Computed values

| Crystal | Space group | Method | Result |
|---|---|---|---|
| orthorhombic FeSb₄ | C222₁ | r²SCAN shifted to the HSE06 gap | refractive index n along [100] at λ = 589 nm 5.31; index of refraction for b-polarized light (589 nm) 5.12; refractive index nc at 589 nm 5.30 |
| monoclinic Tl₂UI₄F₂ | C2/m | r²SCAN+U shifted to the HSE06 gap | n(589 nm) at 39° from c 2.02; n (λ = 589 nm, E at 39° to a) 2.14; index of refraction for b-polarized light (589 nm) 2.17 |